Cd grain-boundary diffusion in fcc Cu along the Σ5 (310)[001] symmetric tilt boundary was studied in DFT-PBEsol (remark: the same calculation in r2SCAN missed its lab check; may depend on the cell's width), where its Cd–V pair migration energy along [001] (Cu sites) equals 1.41 eV and its cadmium interstitial or interstitialcy migration barrier in the [001] direction equals 1.45 eV.